DFT results

Within r2SCAN, La₂ZnGa₄Al₃ (P4̄m2) is found to have a reflectance (λ = 450 nm) of 61 %, a reflectance (λ = 550 nm) of 60 %, a reflectance (λ = 633 nm) of 61 % and a reflectance (λ = 650 nm) of 61 %. Within r2SCAN+U, FeTiRuO₆ (P3̄1c) is found to have an O 2p orbital occupancy per atom of 4.9 and a barycentre of the filled part of the O 2p band referenced to the valence band edge E_v of -3.40 eV. Within r2SCAN, Ag(BF₄)Cl (P4/nmm) is found to have a largest spin magnetic moment in an atom-centered sphere of 0.18 Bohr magnetons. Within r2SCAN, ThMgIr₄ (F4̄3m) is found to have a Bader volume averaged over Th sites of 19.8 Å³, a Bader volume averaged over Mg sites of 6.1 Å³ and a Bader volume averaged over Ir sites of 20.2 Å³.